LaCuW2O8 (P-1)
functional: r2SCAN shifted to the HSE06 gap
photon energy at which the direct absorption coefficient reaches 1 μm⁻¹: 2.86 eV
calculated absorption onset energy minus bandgap: 0.20 eV
photon energy at which the direct absorption coefficient reaches 10 μm⁻¹: 3.28 eV
direct optical absorption coefficient α at λ = 589 nm: 0.00 per μm
ideal solar cell efficiency η (thickness L = 0.5 μm, direct absorption): 5.5 %

Co3Se12Ta4 (P-1, No. 2)
functional: r2SCAN+rVV10
effective mass of electrons: 0.46 m_e

AgIn3Mg3Pd2 (P-62m, No. 189)
functional: DFT (r2SCAN)
plasma frequency: 5.73 eV
rms band velocity at the Fermi level: 8.89 ×10⁵ m/s
λ × ρ0: 14.5 ×10⁻¹⁶ Ω m²
minimum plasma energy ħω_p: 5.64 eV
max. plasma freq.: 5.78 eV
product of bulk resistivity and mean free path (ρ0λ) along the optimal axis: 13.7 ×10⁻¹⁶ Ω m²

Pd2Cu5Au2 (C2/m)
functional: DFT (r2SCAN)
average volume per atom: 13.6 Å³ per atom

Na2NpTiS4 (P2/m)
functional: hybrid DFT (HSE06)
calculated bandgap energy: 0.61 eV

Au2PdTi (Pmmn, No. 59)
functional: DFT (r2SCAN)
average volume per atom: 16.1 Å³ per atom

AuScSe3Sr (P21/m, No. 11)
functional: DFT (r2SCAN)
C11: 63.4 GPa
C12: 28.1 GPa
C13: 50.4 GPa
C22: 110 GPa
C23: 39.7 GPa
C33: 71.9 GPa

ClNpO8P2 (C2/m, No. 12)
functional: DFT (r2SCAN)
net magnetic moment μ: 0.00 μB per atom